Relaxed structures from a DFT study of a free-standing (-111) film of 6 cation layers cut from monoclinic (P21/c) HfO2; 2×1 cell, bare, doped with 2 Y for Hf and 1 O vacancy per 87 Å² cell

They can include metastable forms, forms that only their symmetry keeps from distorting, and reference structures, such as a clean host or a free molecule. Many lattices were held, and may come from another functional. Learned potentials proposed many of the starting structures, and made any amorphous part.

A film (46 Hf, 95 O and 2 Y atoms), relaxed in r2SCAN+rVV10:
143
Lattice="13.3856 0 0 3.2212 6.5086 0 0 0 32.2" pbc="T T F"
O 8.478 4.317 6.99
O 15.171 4.316 6.99
O 5.522 3.467 7.426
O 12.215 3.467 7.427
O 0.297 0.123 7.543
O 6.99 0.122 7.543
O 3.379 2.296 7.892
O 10.072 2.296 7.892
Hf 3.541 4.408 7.879
Hf 10.234 4.408 7.88
Hf 5.366 1.523 8.147
Hf 12.059 1.523 8.147
O 7.223 6.445 8.17
O 13.916 6.445 8.17
Hf 2.075 0.813 8.436
Hf 8.768 0.813 8.437
Hf 7.126 4.39 8.421
Hf 13.819 4.39 8.421
O 7.314 2.255 8.927
O 14.007 2.255 8.928
O 5.132 5.341 9.139
O 11.825 5.341 9.141
O 2.359 4.491 9.484
O 9.052 4.49 9.485
O 5.118 1.827 10.106
O 11.81 1.827 10.106
O 2.358 1.096 10.486
O 9.05 1.097 10.486
O 6.867 4.18 10.716
O 13.559 4.181 10.717
Hf 7.073 2.017 11.028
Hf 13.764 2.017 11.028
O 3.412 6.482 11.151
O 10.106 6.482 11.152
Hf 5.356 5.554 11.261
Hf 12.049 5.555 11.263
Hf 8.81 4.924 11.462
Hf 15.502 4.925 11.461
O 4.06 4.02 11.61
O 10.754 4.02 11.611
Hf 3.848 2.001 11.732
Hf 10.54 2.001 11.732
O 7.311 6.337 12.022
O 14.002 6.338 12.022
O 1.889 2.898 12.238
O 8.582 2.898 12.24
O 5.776 2.114 12.6
O 12.467 2.114 12.6
O 5.143 6.017 13.271
O 11.835 6.017 13.274
O 9.045 5.198 13.643
O 15.736 5.201 13.643
O 3.616 1.781 13.862
O 10.308 1.783 13.863
Hf 7.07 6.104 14.165
Hf 13.761 6.105 14.166
O 6.874 4.075 14.275
O 13.563 4.077 14.266
Hf 2.118 3.198 14.419
Hf 8.812 3.198 14.426
Hf 5.586 2.518 14.598
Hf 12.274 2.526 14.597
O 0.826 1.643 14.738
O 7.524 1.639 14.739
Hf 3.855 6.123 14.848
Hf 10.547 6.119 14.854
O 4.093 3.936 15.152
O 10.782 3.938 15.162
O 5.353 0.515 15.376
O 12.042 0.523 15.376
O 5.787 6.214 15.755
O 12.483 6.209 15.763
O 1.911 3.638 16.394
O 8.61 3.628 16.408
O 5.829 2.808 16.778
O 12.513 2.821 16.781
O 3.615 5.904 16.993
O 10.31 5.904 17.002
Hf 3.864 3.723 17.281
Hf 10.549 3.727 17.304
O 3.66 1.691 17.415
O 10.344 1.695 17.423
Hf 5.592 0.803 17.569
Hf 12.286 0.807 17.555
Hf 2.363 0.141 17.745
Hf 9.054 0.143 17.754
O 7.521 5.759 17.885
O 14.216 5.765 17.898
Hf 7.319 3.73 17.99
Hf 14.007 3.735 17.984
O 7.555 1.549 18.311
O 0.865 1.554 18.293
O 5.352 4.64 18.508
O 12.039 4.647 18.542
O 2.563 3.808 18.838
O 9.257 3.84 18.876
O 12.086 1.238 19.546
O 5.397 1.169 19.575
O 2.605 0.438 19.942
O 9.287 0.433 19.959
O 7.081 3.505 20.129
O 13.784 3.521 20.128
Hf 14.01 1.337 20.45
Hf 7.297 1.332 20.474
O 3.654 5.816 20.511
O 10.364 5.811 20.634
Hf 5.588 4.928 20.702
Hf 12.283 4.928 20.731
Hf 2.389 4.249 20.803
Hf 9.017 4.274 20.858
O 4.297 3.344 20.956
O 10.977 3.377 20.996
Hf 10.832 1.365 21.139
Hf 4.131 1.308 21.192
O 14.258 5.67 21.398
O 7.509 5.641 21.471
O 2.116 2.266 21.685
O 8.808 2.251 21.705
O 12.752 1.502 22.036
O 6.06 1.467 22.081
O 5.316 5.266 22.704
O 12.167 5.18 22.849
O 2.607 4.548 22.906
O 9.282 4.503 22.927
O 3.792 1.075 23.289
O 10.541 1.058 23.265
Hf 14.241 5.464 23.492
Hf 9.048 2.435 23.779
Hf 2.366 2.545 23.767
Hf 7.209 5.434 23.763
O 7.293 3.401 24.094
Y 5.732 1.861 24.244
Y 12.5 1.922 24.19
Hf 10.581 5.338 24.152
O 1.151 1.048 24.33
O 13.987 3.63 24.3
Hf 4.127 5.444 24.326
O 7.992 0.83 24.456
O 3.952 3.332 24.776
O 10.642 3.39 24.821
O 8.831 6.202 24.802
O 15.551 6.245 24.812
O 5.886 5.479 25.21

A film (46 Hf, 95 O and 2 Y atoms), relaxed in r2SCAN+rVV10:
143
Lattice="13.3856 0 0 3.2212 6.5086 0 0 0 32.2" pbc="T T F"
O 8.488 4.304 7.003
O 15.18 4.303 7.002
O 5.533 3.452 7.439
O 12.225 3.453 7.439
O 0.306 0.108 7.555
O 6.999 0.107 7.556
O 3.389 2.278 7.897
O 10.082 2.278 7.896
Hf 3.551 4.392 7.89
Hf 10.244 4.392 7.891
Hf 5.377 1.507 8.159
Hf 12.069 1.508 8.159
O 7.236 6.429 8.191
O 13.928 6.429 8.19
Hf 2.086 0.799 8.448
Hf 8.779 0.799 8.449
Hf 7.137 4.374 8.434
Hf 13.829 4.374 8.434
O 7.325 2.24 8.939
O 14.017 2.24 8.939
O 5.142 5.325 9.15
O 11.835 5.326 9.152
O 2.371 4.469 9.496
O 9.064 4.468 9.498
O 5.129 1.817 10.117
O 11.819 1.818 10.117
O 2.368 1.082 10.497
O 9.061 1.084 10.497
O 6.877 4.166 10.728
O 13.57 4.167 10.728
Hf 7.084 2.003 11.04
Hf 13.774 2.003 11.04
O 3.421 6.468 11.158
O 10.115 6.468 11.161
Hf 5.366 5.54 11.27
Hf 12.059 5.542 11.273
Hf 8.821 4.909 11.474
Hf 15.512 4.911 11.471
O 4.071 4.007 11.623
O 10.765 4.008 11.626
Hf 3.859 1.987 11.743
Hf 10.55 1.988 11.744
O 7.323 6.324 12.031
O 14.013 6.325 12.032
O 1.9 2.884 12.248
O 8.593 2.884 12.253
O 5.788 2.099 12.612
O 12.477 2.097 12.612
O 5.154 6.005 13.278
O 11.846 6.008 13.284
O 9.058 5.184 13.654
O 15.747 5.187 13.652
O 3.627 1.767 13.873
O 10.319 1.771 13.875
Hf 7.083 6.091 14.171
Hf 13.773 6.092 14.175
O 6.887 4.062 14.288
O 13.574 4.063 14.272
Hf 2.128 3.184 14.43
Hf 8.825 3.185 14.443
Hf 5.6 2.505 14.608
Hf 12.282 2.514 14.61
O 0.836 1.63 14.749
O 7.537 1.626 14.756
Hf 3.864 6.111 14.854
Hf 10.561 6.103 14.864
O 4.106 3.923 15.16
O 10.791 3.925 15.178
O 5.366 0.502 15.384
O 12.052 0.509 15.385
O 5.798 6.202 15.757
O 12.497 6.189 15.772
O 1.921 3.626 16.403
O 8.623 3.616 16.428
O 5.846 2.795 16.793
O 12.521 2.807 16.789
O 3.626 5.89 16.999
O 10.323 5.892 17.013
Hf 3.877 3.71 17.286
Hf 10.557 3.712 17.33
O 3.674 1.679 17.417
O 10.353 1.68 17.437
Hf 5.607 0.79 17.569
Hf 12.296 0.795 17.566
Hf 2.369 0.133 17.741
Hf 9.073 0.115 17.763
O 14.234 5.748 17.91
O 7.53 5.752 17.889
Hf 7.339 3.725 18.011
Hf 14.012 3.718 17.996
O 0.867 1.541 18.297
O 7.582 1.533 18.325
O 5.368 4.631 18.51
O 12.048 4.628 18.553
O 2.575 3.777 18.844
O 9.271 3.845 18.911
O 5.43 1.154 19.579
O 12.086 1.245 19.553
O 2.607 0.439 19.924
O 9.297 0.401 19.967
O 7.091 3.487 20.148
O 13.795 3.506 20.139
Hf 7.342 1.313 20.458
Hf 14 1.326 20.459
O 3.664 5.802 20.483
Hf 5.603 4.921 20.687
O 10.383 5.807 20.726
Hf 2.406 4.239 20.8
Hf 12.304 4.907 20.789
Hf 9.033 4.263 20.919
O 4.322 3.336 20.96
O 10.984 3.366 21.048
Hf 4.112 1.299 21.136
Hf 10.829 1.346 21.159
O 7.528 5.655 21.43
O 14.314 5.662 21.386
O 8.82 2.223 21.687
O 2.123 2.253 21.681
O 12.749 1.475 22.049
O 6.072 1.48 22.097
O 5.336 5.362 22.666
O 2.66 4.513 22.915
O 12.274 5.113 22.856
O 9.154 4.458 23.029
O 3.845 1.083 23.212
O 10.497 1.003 23.263
Hf 14.283 5.435 23.483
Hf 2.417 2.525 23.749
Hf 7.228 5.434 23.725
Hf 9.025 2.443 23.787
O 7.114 3.37 23.978
Hf 5.755 1.817 24.052
Y 12.487 1.911 24.203
O 1.191 1.037 24.297
O 14.055 3.604 24.333
Y 10.633 5.345 24.318
Hf 4.182 5.465 24.303
O 7.802 1.029 24.512
O 4.176 3.203 24.629
O 15.597 6.233 24.809
O 8.713 6.42 24.776
O 10.604 3.167 24.867
O 5.912 5.474 25.198

A film (46 Hf, 95 O and 2 Y atoms), relaxed in r2SCAN+rVV10:
143
Lattice="13.3856 0 0 3.2212 6.5086 0 0 0 32.2" pbc="T T F"
O 8.474 4.321 6.986
O 15.166 4.321 6.985
O 5.518 3.47 7.422
O 12.21 3.471 7.423
O 0.292 0.127 7.539
O 6.985 0.127 7.539
O 3.375 2.299 7.887
O 10.068 2.299 7.886
Hf 3.537 4.412 7.874
Hf 10.23 4.412 7.875
Hf 5.362 1.527 8.143
Hf 12.054 1.527 8.143
O 7.22 6.448 8.168
O 13.912 6.448 8.168
Hf 2.072 0.818 8.433
Hf 8.764 0.818 8.433
Hf 7.122 4.393 8.416
Hf 13.815 4.394 8.416
O 7.31 2.259 8.924
O 14.003 2.259 8.924
O 5.128 5.344 9.134
O 11.821 5.345 9.136
O 2.355 4.493 9.479
O 9.048 4.492 9.48
O 5.115 1.831 10.102
O 11.806 1.831 10.102
O 2.354 1.099 10.481
O 9.046 1.101 10.482
O 6.863 4.183 10.712
O 13.555 4.185 10.712
Hf 7.069 2.02 11.025
Hf 13.759 2.02 11.025
O 3.408 6.485 11.146
O 10.101 6.485 11.147
Hf 5.352 5.558 11.255
Hf 12.044 5.559 11.257
Hf 8.806 4.926 11.458
Hf 15.498 4.928 11.455
O 4.056 4.024 11.605
O 10.75 4.024 11.606
Hf 3.844 2.004 11.727
Hf 10.535 2.005 11.729
O 7.308 6.34 12.016
O 13.997 6.342 12.017
O 1.885 2.901 12.232
O 8.578 2.901 12.238
O 5.772 2.117 12.597
O 12.462 2.117 12.597
O 5.14 6.02 13.264
O 11.829 6.019 13.268
O 9.042 5.2 13.639
O 15.732 5.203 13.637
O 3.612 1.783 13.857
O 10.303 1.787 13.86
Hf 7.069 6.107 14.158
Hf 13.755 6.107 14.158
O 6.871 4.079 14.273
O 13.558 4.08 14.263
Hf 2.113 3.199 14.413
Hf 8.807 3.201 14.428
Hf 5.584 2.521 14.595
Hf 12.266 2.53 14.595
O 0.82 1.645 14.732
O 7.52 1.642 14.736
Hf 3.851 6.125 14.839
Hf 10.542 6.12 14.85
O 4.091 3.939 15.145
O 10.773 3.94 15.165
O 5.348 0.519 15.371
O 12.037 0.523 15.369
O 5.784 6.215 15.746
O 12.477 6.214 15.753
O 1.91 3.638 16.386
O 8.6 3.626 16.414
O 5.827 2.814 16.778
O 12.509 2.814 16.776
O 3.614 5.905 16.986
O 10.301 5.909 16.997
Hf 3.868 3.725 17.271
Hf 10.53 3.726 17.315
O 3.656 1.695 17.409
O 10.34 1.694 17.426
Hf 12.283 0.805 17.541
Hf 5.588 0.81 17.569
Hf 2.369 0.135 17.733
Hf 9.041 0.143 17.741
O 7.519 5.761 17.878
O 14.211 5.767 17.883
Hf 7.321 3.732 18.009
Hf 14.001 3.74 17.969
O 0.872 1.552 18.285
O 7.544 1.551 18.314
O 5.348 4.641 18.515
O 12.035 4.647 18.514
O 2.561 3.817 18.825
O 9.248 3.838 18.897
O 12.102 1.233 19.539
O 5.383 1.176 19.576
O 2.602 0.436 19.935
O 9.275 0.425 19.93
O 13.78 3.512 20.111
O 7.077 3.513 20.153
Hf 14.032 1.338 20.412
Hf 7.278 1.326 20.479
O 3.652 5.828 20.544
O 10.348 5.807 20.627
Hf 5.589 4.931 20.716
Hf 12.269 4.921 20.714
Hf 2.394 4.24 20.783
Hf 9.012 4.277 20.922
O 4.291 3.348 20.954
O 10.971 3.365 20.984
Hf 10.787 1.358 21.077
Hf 4.127 1.311 21.204
O 14.3 5.68 21.333
O 7.499 5.657 21.5
O 8.804 2.216 21.688
O 2.105 2.257 21.668
O 6.044 1.477 22.088
O 12.761 1.561 22.051
O 5.298 5.25 22.718
O 12.219 5.233 22.744
O 2.555 4.503 22.915
O 9.241 4.447 22.988
O 10.585 1.025 23.163
O 3.749 1.102 23.293
Hf 14.183 5.435 23.4
Hf 9.08 2.428 23.768
Hf 2.332 2.531 23.756
Hf 7.245 5.426 23.792
Hf 12.471 1.827 24.01
O 7.296 3.416 24.165
O 13.821 3.541 24.168
O 1.021 1.078 24.323
Y 5.738 1.871 24.266
Y 10.674 5.339 24.328
Hf 4.123 5.424 24.323
O 8.027 0.94 24.546
O 10.866 3.051 24.711
O 15.492 6.354 24.709
O 3.878 3.353 24.801
O 8.743 6.27 24.854
O 5.841 5.514 25.215

A film (46 Hf, 95 O and 2 Y atoms), relaxed in r2SCAN+rVV10:
143
Lattice="13.3856 0 0 3.2212 6.5086 0 0 0 32.3" pbc="T T F"
O 8.473 4.36 6.982
O 15.167 4.359 6.982
O 5.517 3.513 7.421
O 12.209 3.513 7.42
O 0.291 0.173 7.537
O 6.983 0.174 7.538
O 3.374 2.35 7.904
O 10.066 2.35 7.903
Hf 3.536 4.458 7.873
Hf 10.227 4.458 7.873
Hf 5.36 1.571 8.143
Hf 12.052 1.57 8.141
O 7.214 6.494 8.146
O 13.905 6.493 8.142
Hf 2.071 0.861 8.433
Hf 8.762 0.862 8.433
Hf 7.121 4.44 8.413
Hf 13.814 4.44 8.411
O 7.309 2.304 8.927
O 14.003 2.304 8.925
O 5.127 5.389 9.134
O 11.82 5.389 9.132
O 2.348 4.558 9.474
O 9.041 4.557 9.474
O 5.115 1.859 10.104
O 11.808 1.857 10.102
O 2.354 1.138 10.484
O 9.045 1.137 10.483
O 6.861 4.229 10.712
O 13.555 4.226 10.711
Hf 7.065 2.062 11.028
Hf 13.759 2.062 11.023
O 0.189 0.022 11.17
O 6.88 0.022 11.166
Hf 5.352 5.599 11.26
Hf 12.043 5.598 11.257
Hf 8.804 4.969 11.456
Hf 15.499 4.967 11.454
O 4.05 4.062 11.583
O 10.741 4.063 11.582
Hf 3.848 2.046 11.73
Hf 10.535 2.047 11.727
O 7.308 6.382 12.028
O 14.003 6.38 12.022
O 1.885 2.94 12.235
O 8.576 2.943 12.232
O 5.767 2.185 12.6
O 12.458 2.191 12.592
O 5.147 6.013 13.275
O 11.836 6.016 13.27
O 9.038 5.23 13.642
O 15.736 5.224 13.644
O 3.618 1.818 13.859
O 10.306 1.814 13.853
Hf 7.071 6.14 14.168
Hf 13.758 6.139 14.157
O 6.873 4.119 14.335
O 13.576 4.116 14.332
Hf 2.123 3.223 14.415
Hf 8.808 3.227 14.422
Hf 5.586 2.545 14.616
Hf 12.275 2.553 14.596
O 7.511 1.662 14.687
O 14.199 1.668 14.681
Hf 3.853 6.153 14.849
Hf 10.54 6.151 14.85
O 4.097 3.964 15.179
O 10.785 3.964 15.154
O 5.347 0.549 15.397
O 12.041 0.552 15.375
O 5.772 6.338 15.742
O 12.47 6.289 15.738
O 1.952 3.525 16.422
O 8.622 3.556 16.409
O 5.812 2.803 16.811
O 12.523 2.821 16.8
O 3.612 5.908 16.986
O 10.315 5.903 16.988
Hf 3.88 3.726 17.321
Hf 10.528 3.729 17.293
O 10.366 1.701 17.478
Hf 5.602 0.783 17.63
Hf 12.285 0.801 17.564
O 3.703 1.707 17.649
Hf 2.377 0.121 17.745
Hf 9.049 0.172 17.728
O 7.495 5.731 17.741
O 14.199 5.742 17.799
Hf 7.337 3.727 18.026
Hf 14.056 3.724 17.97
O 0.865 1.531 18.325
O 7.541 1.551 18.286
O 5.339 4.663 18.534
O 12.034 4.664 18.558
O 9.276 3.926 18.844
O 2.559 3.925 18.878
O 12.101 1.083 19.595
O 5.455 0.668 19.719
O 9.347 0.351 19.907
O 2.568 0.376 19.963
O 13.844 3.454 20.12
O 7.05 3.559 20.132
Hf 0.638 1.268 20.443
Y 7.382 1.357 20.592
Hf 12.391 4.856 20.598
O 3.63 5.78 20.691
Hf 5.574 4.885 20.772
O 4.262 3.274 20.883
O 11.135 3.337 20.943
Hf 2.384 4.194 20.907
Y 9.074 4.424 20.954
Hf 4.101 1.233 21.218
Hf 10.809 1.34 21.171
O 14.09 5.528 21.614
O 2.111 2.193 21.716
O 7.382 5.674 21.656
O 8.979 2.286 21.784
O 10.989 5.796 21.871
O 12.744 1.466 22.086
O 5.918 1.636 22.206
O 5.289 5.155 22.808
O 2.608 4.462 23.049
O 9.068 4.462 23.212
O 10.577 1.003 23.273
O 3.774 1.058 23.339
Hf 14.157 5.451 23.741
Hf 2.368 2.478 23.786
Hf 9.078 2.5 23.798
Hf 7.196 5.411 23.86
Hf 12.492 1.819 24.04
O 13.851 3.389 23.964
Hf 10.661 5.567 23.957
Hf 5.721 1.867 24.147
O 7.728 1.04 24.238
O 1.061 1.017 24.334
O 7.134 3.375 24.27
Hf 4.142 5.387 24.409
O 10.905 3.183 24.524
O 12.468 5.468 24.679
O 4.084 3.199 24.777
O 8.835 6.407 24.778
O 15.572 6.34 24.866
O 5.856 5.544 25.318

A film (46 Hf, 95 O and 2 Y atoms), relaxed in r2SCAN+rVV10:
143
Lattice="13.3856 0 0 3.2212 6.5086 0 0 0 32.3" pbc="T T F"
O 8.463 4.33 6.981
O 15.157 4.331 6.984
O 5.506 3.483 7.421
O 12.201 3.481 7.419
O 0.281 0.14 7.539
O 6.974 0.139 7.537
O 3.364 2.314 7.893
O 10.057 2.313 7.892
Hf 3.526 4.425 7.875
Hf 10.218 4.424 7.87
Hf 5.35 1.539 8.141
Hf 12.045 1.539 8.142
O 7.206 6.461 8.156
O 13.901 6.461 8.159
Hf 2.06 0.83 8.433
Hf 8.753 0.829 8.431
Hf 7.111 4.407 8.413
Hf 13.805 4.406 8.414
O 7.299 2.271 8.922
O 13.993 2.272 8.924
O 5.117 5.358 9.136
O 11.812 5.355 9.13
O 2.343 4.509 9.479
O 9.035 4.511 9.474
O 5.101 1.839 10.1
O 11.799 1.84 10.102
O 2.341 1.113 10.483
O 9.036 1.109 10.48
O 6.851 4.196 10.71
O 13.545 4.194 10.712
Hf 7.054 2.031 11.022
Hf 13.751 2.033 11.027
O 10.09 6.497 11.147
O 3.397 6.498 11.151
Hf 5.339 5.571 11.258
Hf 12.035 5.568 11.252
Hf 8.792 4.94 11.451
Hf 15.489 4.937 11.458
O 4.045 4.035 11.603
O 10.736 4.035 11.598
Hf 3.832 2.017 11.73
Hf 10.529 2.016 11.724
O 7.291 6.352 12.017
O 13.994 6.352 12.015
O 1.874 2.912 12.243
O 8.568 2.912 12.228
O 5.758 2.13 12.593
O 12.455 2.135 12.599
O 5.121 6.024 13.271
O 11.829 6.021 13.259
O 9.027 5.211 13.631
O 15.725 5.21 13.644
O 3.6 1.795 13.86
O 10.295 1.792 13.853
Hf 7.047 6.115 14.157
Hf 13.757 6.117 14.155
O 6.858 4.087 14.269
O 13.557 4.089 14.283
Hf 2.104 3.209 14.435
Hf 8.8 3.206 14.402
Hf 5.565 2.536 14.596
Hf 12.265 2.534 14.6
O 7.506 1.65 14.715
O 14.201 1.652 14.746
Hf 10.534 6.132 14.83
Hf 3.837 6.128 14.861
O 10.773 3.951 15.142
O 4.069 3.943 15.17
O 5.333 0.525 15.37
O 12.028 0.535 15.378
O 12.469 6.233 15.738
O 5.771 6.217 15.751
O 1.897 3.642 16.427
O 8.606 3.624 16.386
O 5.824 2.793 16.757
O 12.496 2.839 16.792
O 3.588 5.898 17.006
O 10.296 5.924 16.967
Hf 3.825 3.715 17.317
Hf 10.544 3.745 17.288
O 3.637 1.687 17.402
O 10.328 1.713 17.434
Hf 5.572 0.815 17.532
Hf 12.271 0.821 17.579
Hf 2.335 0.133 17.742
Hf 9.05 0.142 17.718
O 7.52 5.777 17.881
O 14.195 5.759 17.872
Hf 14.002 3.731 18.01
Hf 7.331 3.75 17.954
O 0.846 1.563 18.244
O 7.525 1.531 18.313
O 5.358 4.603 18.441
O 12.009 4.677 18.523
O 9.273 3.932 18.855
O 2.579 3.802 18.965
O 12.009 1.122 19.577
O 5.345 1.333 19.58
O 2.646 0.368 19.907
O 9.226 0.453 19.938
O 7.21 3.465 20.062
O 13.717 3.607 20.149
Hf 7.31 1.387 20.423
Y 14.039 1.329 20.503
Y 5.614 4.797 20.722
Hf 12.217 4.968 20.72
O 3.614 5.652 20.706
O 10.267 5.902 20.73
O 10.928 3.385 20.917
Hf 9.049 4.251 20.885
Hf 15.533 4.417 20.934
Hf 4.11 1.055 21.162
Hf 10.771 1.354 21.161
O 7.581 5.625 21.54
O 14.114 5.728 21.525
O 2.549 2.442 21.6
O 8.796 2.245 21.703
O 5.868 1.942 21.996
O 12.603 1.682 22.132
O 12.05 5.096 22.756
O 5.395 5.054 22.858
O 9.189 4.42 23.086
O 2.478 4.516 23.061
O 3.84 0.97 23.298
O 10.485 1.033 23.31
Hf 2.417 2.52 23.714
Hf 9.048 2.476 23.775
O 7.677 0.918 23.896
O 1.085 0.955 23.941
Hf 7.203 5.364 23.933
Hf 13.9 5.435 23.855
Hf 5.76 1.782 24.028
Hf 12.459 1.811 24.074
O 13.913 3.359 24.245
Hf 4.12 5.426 24.331
Hf 10.786 5.367 24.291
O 7.191 3.313 24.37
O 4.127 3.163 24.657
O 10.828 3.172 24.688
O 8.852 6.357 24.816
O 15.55 6.393 24.82
O 12.507 5.594 25.237
O 5.82 5.587 25.319

A film (46 Hf, 95 O and 2 Y atoms), relaxed in r2SCAN+rVV10:
143
Lattice="13.3856 0 0 3.2212 6.5086 0 0 0 32.3" pbc="T T F"
O 8.493 4.304 7.006
O 15.187 4.305 7.009
O 5.536 3.457 7.448
O 12.23 3.455 7.446
O 0.311 0.113 7.564
O 7.003 0.112 7.564
O 3.393 2.287 7.917
O 10.087 2.286 7.917
Hf 3.556 4.398 7.9
Hf 10.248 4.397 7.897
Hf 5.38 1.513 8.168
Hf 12.074 1.512 8.168
O 7.237 6.434 8.185
O 13.93 6.434 8.185
Hf 7.141 4.38 8.439
Hf 13.834 4.379 8.439
Hf 2.09 0.804 8.458
Hf 8.783 0.803 8.456
O 7.328 2.244 8.948
O 14.022 2.245 8.948
O 5.147 5.331 9.161
O 11.841 5.329 9.157
O 2.373 4.481 9.505
O 9.065 4.482 9.501
O 5.131 1.816 10.127
O 11.828 1.814 10.127
O 2.371 1.087 10.507
O 9.066 1.083 10.505
O 6.88 4.17 10.735
O 13.575 4.168 10.737
Hf 7.084 2.005 11.048
Hf 13.781 2.007 11.05
O 3.427 6.471 11.174
O 10.119 6.471 11.168
Hf 5.37 5.545 11.283
Hf 12.064 5.543 11.279
Hf 8.822 4.915 11.478
Hf 15.518 4.912 11.483
O 4.076 4.01 11.633
O 10.767 4.009 11.627
Hf 3.862 1.99 11.756
Hf 10.557 1.99 11.751
O 7.322 6.328 12.042
O 14.021 6.325 12.04
O 1.904 2.887 12.266
O 8.597 2.886 12.252
O 5.788 2.098 12.622
O 12.485 2.106 12.624
O 5.155 6.01 13.294
O 11.853 6.005 13.287
O 9.057 5.189 13.655
O 15.757 5.187 13.667
O 3.63 1.774 13.887
O 10.325 1.765 13.88
Hf 7.084 6.09 14.185
Hf 13.782 6.094 14.181
O 6.88 4.063 14.274
O 13.588 4.064 14.3
Hf 8.826 3.184 14.431
Hf 2.136 3.187 14.454
Hf 5.597 2.511 14.62
Hf 12.294 2.511 14.621
O 0.849 1.63 14.771
O 7.534 1.629 14.76
Hf 3.873 6.108 14.875
Hf 10.561 6.107 14.862
O 4.102 3.924 15.195
O 10.802 3.925 15.158
O 5.363 0.507 15.393
O 12.066 0.507 15.398
O 5.807 6.193 15.784
O 12.499 6.19 15.767
O 1.935 3.608 16.45
O 8.611 3.647 16.388
O 5.828 2.803 16.81
O 12.543 2.815 16.807
O 3.628 5.897 17.027
O 10.329 5.891 17.01
Hf 3.868 3.708 17.338
Hf 10.559 3.718 17.301
O 10.384 1.672 17.392
O 3.667 1.682 17.494
Hf 5.62 0.79 17.585
Hf 12.299 0.801 17.583
Hf 9.085 0.133 17.749
Hf 2.366 0.123 17.776
O 14.243 5.748 17.911
O 7.523 5.753 17.936
Hf 7.339 3.721 18.004
Hf 14.026 3.725 18.026
O 0.862 1.548 18.336
O 7.612 1.544 18.289
O 5.326 4.633 18.581
O 12.06 4.641 18.56
O 9.264 3.745 18.811
O 2.587 3.827 18.946
O 5.512 1.158 19.563
O 12.107 1.16 19.619
O 2.486 0.373 19.95
O 9.367 0.481 19.924
O 7.012 3.482 20.131
O 13.796 3.49 20.166
Hf 7.386 1.357 20.441
Hf 14.009 1.322 20.475
O 10.472 5.89 20.643
Hf 12.297 4.925 20.736
Hf 5.558 4.902 20.757
O 3.609 5.834 20.765
Hf 2.326 4.265 20.921
Y 9.081 4.28 20.873
O 11.116 3.304 21.075
Y 4.112 1.319 21.164
Hf 10.816 1.306 21.202
O 4.242 3.47 21.186
O 14.186 5.629 21.544
O 7.433 5.595 21.61
O 2.029 2.241 21.82
O 8.846 2.159 21.804
O 12.763 1.439 22.193
O 6.162 1.567 22.212
O 12.015 5.306 22.791
O 5.404 5.268 22.988
O 2.46 4.477 23.102
O 9.25 4.481 23.176
O 10.538 1.043 23.355
O 3.875 1.052 23.523
Hf 7.462 5.422 23.618
Hf 2.336 2.411 23.828
Hf 9.096 2.487 23.808
Hf 13.878 5.403 23.808
Hf 5.853 1.817 24.109
Hf 12.455 1.773 24.118
O 13.843 3.319 24.151
Hf 3.865 5.31 24.215
O 7.145 3.504 24.331
O 7.783 1.048 24.41
Hf 10.846 5.409 24.391
O 1.141 0.886 24.499
O 10.88 3.176 24.706
O 4.07 3.347 24.802
O 15.491 6.33 24.83
O 8.883 6.346 24.851
O 12.584 5.491 25.294
